First-principles data

crystal; space group; method; shortest distance from N to its first shell of neighbours [Å]; longest distance from N to its first shell of neighbours [Å]
InGa2N3; Cm, monoclinic; GGA-PBEsol; 1.903; 2.153